First-principles data

| Formula | System | Method | Remark | Energy relative to the bulk monoclinic (P21/c) phase and free H2O at 0 K [meV per cation] | Energy of the crystal that it was cut from relative to the bulk monoclinic (P21/c) phase [meV per cation] |
|---|---|---|---|---|---|
| free-standing (011) slab of antipolar orthorhombic (Pbca) ZrO₂ with 8 cation layers | Miller indices referred to a 10.1 × 5.3 × 5.1 Å cell, 3 H₂O adsorbed per 74 Å² surface cell on each side | r2SCAN on r2SCAN+rVV10 geometries | not checked against measurements | 185.8 | 39.8 |
| freestanding (110)-oriented tetragonal Hf₀.₅Zr₀.₅O₂ (P42/nmc) thin film with a thickness of 6 cation layers | indexed with a = 3.6 Å, b = 3.6 Å, c = 5.2 Å, alternating Hf/Zr layers, coverage of 3 H₂O per 26 Å² surface cell on each side | r2SCAN on r2SCAN+rVV10 geometries | not checked against measurements | -48.4 | 114.1 |